Relaxed structures from a DFT study of these cases:
- the reaction Sc(dmae)2* + F* + Hdmae(g) → Sc(dmae)3* + HF(g) (dmae = 2-dimethylaminoethoxide) at a top Sc atom (originally bonded to 5 F) on ScF3(100) at its fivefold site
- the reaction Sc(dmae)3* → Sc vacancy + Sc(dmae)3(g) (dmae = 2-dimethylaminoethoxide) at a top Sc atom (originally bonded to 5 F) on ScF3(100) at its fivefold site
- the reaction Sc* + 3 F* → Sc vacancy + ScF3(g) at a top Sc atom (originally bonded to 5 F) on ScF3(100) at its fivefold site
- the reaction Sc* + 3 F* + 3 Hdmae(g) → Sc vacancy + Sc(dmae)3(g) + 3 HF(g) (dmae = 2-dimethylaminoethoxide) at a top Sc atom (originally bonded to 5 F) on ScF3(100) at its fivefold site
- the etch reaction ScF3(s) + 3 Hdmae(g) → Sc(dmae)3(g) + 3 HF(g) (dmae = 2-dimethylaminoethoxide) of bulk ScF3 (Pm-3m)
- a top Sc atom (originally bonded to 5 F) carrying 2 dmae (the surface has 2 F fewer; dmae = 2-dimethylaminoethoxide) on ScF3(100) at its fivefold site
- a top Sc atom (originally bonded to 5 F) carrying 3 dmae (the surface has 3 F fewer; dmae = 2-dimethylaminoethoxide) on ScF3(100) at its fivefold site

They can include metastable forms and reference structures, such as a clean host or a free molecule. Learned potentials proposed many of the starting structures, and made any amorphous part.

A slab (C12F87H30N3O3Sc30), relaxed in r2SCAN+rVV10 with the first 35 atoms held:
165
Lattice="12.7155 0 0 0 12.7155 0 0 0 32.5" pbc="T T F"
F 8.837 1.39 6.002
F 1.21 3.934 6.002
F 6.298 6.477 6
F 11.379 9.02 6.001
F 3.749 11.561 6.002
Sc 8.912 1.263 7.825
Sc 1.282 3.806 7.824
Sc 6.368 6.349 7.822
Sc 11.455 8.892 7.823
Sc 3.825 11.435 7.824
F 10.866 0.598 7.906
F 0.639 1.844 7.917
F 3.237 3.141 7.907
F 5.725 4.387 7.915
F 8.323 5.684 7.906
F 10.812 6.931 7.918
F 0.694 8.227 7.903
F 3.183 9.474 7.919
F 5.78 10.771 7.904
F 8.268 12.017 7.918
F 4.487 0.663 8.087
F 6.963 1.904 8.101
F 9.573 3.205 8.089
F 12.049 4.447 8.099
F 1.943 5.748 8.091
F 4.419 6.989 8.096
F 7.029 8.292 8.088
F 9.506 9.533 8.1
F 12.117 10.835 8.087
F 1.877 12.076 8.102
Sc 0.005 0.001 8.293
Sc 5.091 2.544 8.293
Sc 10.177 5.087 8.293
Sc 2.548 7.63 8.292
Sc 7.634 10.173 8.293
F 3.926 11.304 9.939
F 8.972 1.207 10.01
F 1.341 3.747 9.983
F 6.417 6.252 9.969
F 11.517 8.858 10.041
F 12.611 0.087 10.205
F 4.998 2.707 10.205
F 10.112 5.144 10.206
F 2.481 7.726 10.216
F 7.524 10.249 10.199
Sc 1.28 3.805 11.937
Sc 6.368 6.35 11.916
Sc 3.808 11.44 11.875
F 1.875 11.983 11.872
F 4.371 0.665 11.978
Sc 8.91 1.269 12.011
F 6.948 1.841 11.965
F 4.433 6.909 12.007
Sc 11.451 8.889 12.046
F 0.741 1.881 12.105
F 9.451 3.219 12.119
F 12.061 4.366 12.082
F 1.841 5.744 12.095
F 8.287 5.806 12.139
F 10.913 6.947 12.073
F 6.91 8.296 12.058
F 9.489 9.442 12.068
F 8.358 12.031 12.073
F 10.858 0.742 12.201
F 3.208 3.263 12.202
F 5.802 4.433 12.226
F 0.688 8.344 12.248
F 3.277 9.51 12.178
Sc 7.631 10.183 12.215
F 12.004 10.84 12.167
F 5.736 10.888 12.182
Sc 0.007 -0.001 12.259
Sc 5.096 2.534 12.254
Sc 10.178 5.087 12.259
Sc 2.557 7.625 12.28
F 3.709 11.574 13.93
F 8.654 1.226 14.011
F 1.235 3.808 14.036
F 6.357 6.469 14.004
F 11.349 8.821 14.082
F 5.084 2.415 14.229
F 10.146 5.244 14.212
F 2.738 7.517 14.246
F 7.62 10.229 14.209
F 0.433 12.701 14.179
F 10.758 0.144 15.04
F 10.42 2.921 15.147
Sc 3.741 11.425 15.824
Sc 9.333 1.37 15.936
Sc 1.368 3.687 15.939
Sc 6.447 6.33 15.9
F 7.198 1.91 16.082
F 0.673 8.105 16.078
Sc 11.437 8.705 16.147
F 5.64 10.721 16.092
Sc 12.472 12.647 16.144
F 5.778 4.466 16.21
Sc 10.234 4.711 16.211
F 8.276 5.579 16.191
F 10.861 6.741 16.21
F 9.479 9.432 16.173
F 3.204 9.547 16.212
Sc 7.664 10.243 16.205
F 12.112 10.679 16.158
F 1.922 12.032 16.211
F 4.514 0.482 16.321
F 0.661 1.846 16.265
Sc 5.287 2.441 16.323
F 3.22 3.041 16.293
F 2.029 5.548 16.285
F 4.605 6.952 16.33
Sc 2.589 7.548 16.359
F 7.063 8.192 16.378
F 12.269 4.33 16.531
O 8.271 12.133 16.708
O 9.309 3.138 17.234
O 10.916 0.77 17.296
H 7.647 0.881 18.045
F 11.358 8.81 18.046
C 7.997 12.558 18.036
H 9.576 7.315 18.13
H 2.363 0.496 18.214
F 5.387 2.373 18.189
H 7.74 4.035 18.238
F 2.598 7.671 18.213
H 1.781 10.785 18.246
H 5.952 11.946 18.186
C 8.645 3.443 18.435
H 5.175 9.7 18.359
N 7.197 10.29 18.479
N 0.438 12.394 18.498
C 11.195 1.131 18.618
H 11.794 2.054 18.646
N 10.161 5.35 18.578
H 8.242 6.214 18.55
H 11.861 6.593 18.57
H 0.117 10.306 18.593
H 8.912 12.497 18.636
H 1.148 1.655 18.738
C 6.904 11.725 18.669
C 9.268 6.499 18.776
H 6.297 8.423 18.823
H 9.302 10.365 18.759
C 0.895 11.03 18.828
C 1.499 0.633 18.861
H 12.181 4.881 18.932
C 6.064 9.479 18.947
H 8.302 2.54 18.954
C 11.495 5.711 19.09
H 8.546 8.834 19.144
H 10.276 1.335 19.183
C 8.42 9.91 19.208
H 11.294 11.811 19.232
C 9.622 4.191 19.317
C 11.933 12.698 19.269
H 10.456 3.531 19.552
H 6.809 11.963 19.739
H 9.317 6.829 19.823
H 1.8 0.487 19.906
H 1.144 10.962 19.896
H 5.857 9.676 20.006
H 11.443 5.935 20.164
H 12.177 0.188 20.323
H 9.165 4.511 20.265
H 8.35 10.201 20.264

A molecule (C12H30N3O3Sc), relaxed in r2SCAN+rVV10:
49
C12H30N3O3Sc
Sc 0.125 -0.468 -0.105
O -1.54 0.638 -0.218
C -2.804 0.076 -0.33
C -2.695 -1.442 -0.49
N -1.659 -1.954 0.421
C -2.066 -1.82 1.819
C -1.338 -3.353 0.135
H -3.356 0.471 -1.199
H -3.425 0.317 0.552
H -2.357 -1.679 -1.502
H -3.662 -1.944 -0.318
H -2.967 -2.415 2.029
H -2.279 -0.776 2.049
H -1.254 -2.165 2.458
H -2.207 -4.003 0.315
H -1.012 -3.436 -0.899
H -0.516 -3.663 0.781
O 0.384 -1.65 -1.667
C 0.559 -1.212 -2.966
C 0.371 0.298 -3.019
N 1.077 0.934 -1.886
C 2.525 0.74 -2.013
C 0.751 2.36 -1.877
H -0.165 -1.67 -3.661
H 1.557 -1.485 -3.352
H -0.689 0.538 -2.895
H 0.718 0.728 -3.974
H 2.896 1.115 -2.977
H 2.766 -0.319 -1.928
H 3.035 1.276 -1.214
H 1.001 2.832 -2.838
H -0.313 2.477 -1.675
H 1.317 2.864 -1.095
O 1.155 -1.305 1.359
C 1.345 -0.784 2.624
C 0.613 0.548 2.753
N 0.842 1.381 1.558
C 2.251 1.768 1.494
C -0.003 2.573 1.64
H 0.966 -1.455 3.414
H 2.418 -0.647 2.843
H -0.464 0.37 2.81
H 0.912 1.092 3.666
H 2.873 0.889 1.324
H 2.403 2.471 0.676
H 2.576 2.256 2.426
H -1.048 2.269 1.618
H 0.206 3.147 2.556
H 0.176 3.216 0.779

A molecule (C12H30N3O3Sc), relaxed in r2SCAN+rVV10:
49
C12H30N3O3Sc
Sc -0.006 0.022 -0.512
O -1.765 -0.19 -1.364
C -2.968 -0.464 -0.743
C -2.749 -0.633 0.755
N -1.873 0.431 1.276
C -2.538 1.728 1.168
C -1.567 0.138 2.676
H -3.705 0.336 -0.93
H -3.432 -1.39 -1.124
H -3.705 -0.655 1.308
H -2.234 -1.581 0.942
H -2.669 1.996 0.12
H -1.925 2.49 1.651
H -3.524 1.723 1.658
H -0.96 0.935 3.101
H -0.994 -0.786 2.727
H -2.487 0.045 3.274
O 1.125 0.751 -1.959
C 2.26 1.502 -1.728
C 2.425 1.73 -0.226
N 1.108 2.023 0.38
C 1.266 2.132 1.83
C 0.56 3.268 -0.168
H 3.175 1.005 -2.097
H 2.213 2.471 -2.254
H 3.137 2.542 -0.007
H 2.787 0.815 0.252
H 2.024 2.884 2.093
H 1.555 1.16 2.23
H 0.32 2.434 2.278
H -0.377 3.503 0.335
H 1.255 4.108 -0.021
H 0.364 3.148 -1.232
O 0.8 -0.989 1.016
C 1.074 -2.346 0.995
C 0.426 -2.986 -0.233
N 0.632 -2.112 -1.397
C 2.047 -2.073 -1.779
C -0.17 -2.548 -2.541
H 0.69 -2.861 1.892
H 2.161 -2.538 0.984
H -0.655 -3.058 -0.078
H 0.809 -4.003 -0.421
H 2.643 -1.667 -0.963
H 2.158 -1.418 -2.64
H 2.415 -3.08 -2.023
H 0.142 -3.543 -2.89
H -1.221 -2.568 -2.26
H -0.051 -1.828 -3.35
